Computed values

- Ni(CH<sub>2</sub>CHCH<sub>2</sub>)<sub>2</sub> adsorbed on the CH<sub>3</sub>CH(CH<sub>2</sub>)CH<sub>3</sub>-precovered (2.1 nm⁻²), Al/Ni-terminated NiAl(110) surface, periodic surface cell of 0.94 square nanometres: rev-vdW-DF2 nearest-neighbour distance from adsorbate Ni to surface Ni 2.50 Å, nearest surface Al distance from adsorbate Ni 2.52 Å, nearest surface Ni distance from adsorbate C 2.13 Å, nearest surface Al distance from adsorbate C 2.27 Å, largest Ni-C bond length inside the adsorbate 2.21 Å, maximum C-C bond length within the adsorbate 1.49 Å
- gaseous CoCp(C2Me2)⁺, quartet, cation of: (2-butyne)(cyclopentadienyl)cobalt: ωB97X-D3(BJ) minimum Co–C distance between central atom and ligand 2.118 Å, maximum centre-to-ligand Co–C distance 2.251 Å, C2Me2-Co-Cp angle 148 degrees